gaseous RuF(CO)4, name: tetracarbonylfluororuthenium by G0W0@ωB97X-D3(BJ)//ωB97X-D3(BJ) (remark: not checked against measurements) => negative of the energy of occupied level 7 relative to vacuum, counted from the highest, degenerate levels grouped 12.2 eV, negative of the energy of occupied level 8 relative to vacuum, counted from the highest, degenerate levels grouped 12.6 eV, negative of the energy of occupied level 9 relative to vacuum, counted from the highest, degenerate levels grouped 12.8 eV, negative of the energy of occupied level 10 relative to vacuum, counted from the highest, degenerate levels grouped 15.2 eV, negative of the energy of occupied level 11 relative to vacuum, counted from the highest, degenerate levels grouped 16.3 eV, negative of the energy of occupied level 12 relative to vacuum, counted from the highest, degenerate levels grouped 16.5 eV